Simulation summary

| Compound | Space group | System | Functional | Remark | Result |
|---|---|---|---|---|---|
| Sr2HfO4 | P42/ncm | Y on Hf's site | r2SCAN, against HSE06's band edges | - | acceptor ionization energy 1.21 eV; trap depth of the deepest defect level, relative to the nearest band edge 1.21 eV; defect luminescence band maximum 3.17 eV; defect capture barrier Eb (classical) 2.41 eV |
| As₂Te₂Se | R3̄m | Fe-on-As substitution (Fe_As) | r2SCAN+rVV10, against HSE06's band edges | relaxed again to a volume 8% larger than its try's | acceptor ionization energy 0.46 eV; trap depth of the deepest defect level, relative to the nearest band edge 0.36 eV |
| CuAu-ordered In₀.₅Ga₀.₅Sb | - | Sn-on-Sb substitution (Sn_Sb) | r2SCAN+rVV10, against HSE06's band edges | - | acceptor ionization energy 0.03 eV; trap depth of the deepest defect level, relative to the nearest band edge 0.03 eV |
| yttrium scandium oxide YSc₃O₆ | P2₁/m | Cd-on-Sc substitution (Cd_Sc) | r2SCAN, against HSE06's band edges | - | acceptor ionization energy 0.57 eV; trap depth of the deepest defect level, relative to the nearest band edge 0.57 eV |
| chalcopyrite copper aluminum telluride | - | Bi-on-Te substitution (Bi_Te) | r2SCAN, against HSE06's band edges | - | acceptor ionization energy 0.81 eV; trap depth of the deepest defect level, relative to the nearest band edge 0.81 eV |
| Cu2ZnSiTe3S | Cm | Al on Si's site | a hydrogen-like model (on r2SCAN's band mass) | a hydrogen-like estimate | acceptor ionization energy 0.03 eV; trap depth of the deepest defect level, relative to the nearest band edge 0.03 eV |
| GeAs₂Se₄ | R3̄m | Zn-on-As substitution (Zn_As) | a hydrogen-like model (on r2SCAN+rVV10's band mass) | a hydrogen-like estimate | acceptor ionization energy 0.00 eV; trap depth of the deepest defect level, relative to the nearest band edge 0.00 eV |
| Zn₂TiO₄ (dizinc titanate) | P4₃22 | Mg-on-Ti substitution (Mg_Ti) | r2SCAN, against HSE06's band edges | - | acceptor ionization energy 0.84 eV; trap depth of the deepest defect level, relative to the nearest band edge 1.23 eV |
| Be₂SnSiAs₄ | I4̄ | In-on-Si substitution (In_Si) | r2SCAN, against HSE06's band edges | - | acceptor ionization energy 0.04 eV; trap depth of the deepest defect level, relative to the nearest band edge 0.04 eV |
| β-bismuth tetratitanate | - | Ca-on-Ti substitution (Ca_Ti) | r2SCAN, against HSE06's band edges | - | acceptor ionization energy 0.91 eV; trap depth of the deepest defect level, relative to the nearest band edge 0.91 eV |
| Ir3Si5 | P21/c | Ru on Ir's site | a hydrogen-like model (on r2SCAN's band mass) | a hydrogen-like estimate | acceptor ionization energy 0.01 eV; trap depth of the deepest defect level, relative to the nearest band edge 0.01 eV |
| KSO2Br | Pmmn | B on S's site | r2SCAN+rVV10, against HSE06's band edges | - | acceptor ionization energy 0.77 eV; trap depth of the deepest defect level, relative to the nearest band edge 0.77 eV; defect luminescence band maximum 0.61 eV; defect capture barrier Eb (classical) 0.07 eV |
| dmitryivanovite (calcium monoaluminate) | - | Cd-on-Al substitution (Cd_Al) | r2SCAN, against HSE06's band edges | - | acceptor ionization energy 2.41 eV; trap depth of the deepest defect level, relative to the nearest band edge 2.41 eV; defect luminescence band maximum 2.24 eV; defect capture barrier Eb (classical) 0.78 eV |
| Ca₃GeO | Pnma | Sb-on-Ca substitution (Sb_Ca) | a hydrogen-like model (on r2SCAN's band mass) | a hydrogen-like estimate | acceptor ionization energy 0.00 eV |
| wolframite-type scandium orthotantalate | - | Hf-on-Ta substitution (Hf_Ta) | r2SCAN, against HSE06's band edges | - | acceptor ionization energy 1.06 eV; trap depth of the deepest defect level, relative to the nearest band edge 1.06 eV; defect luminescence band maximum 3.56 eV; defect capture barrier Eb (classical) 2.70 eV |
| zinc beryllium selenide ZnBe₃Se₄ | P4̄3m | As-on-Se substitution (As_Se) | r2SCAN, against HSE06's band edges | - | acceptor ionization energy 1.26 eV; trap depth of the deepest defect level, relative to the nearest band edge 1.26 eV |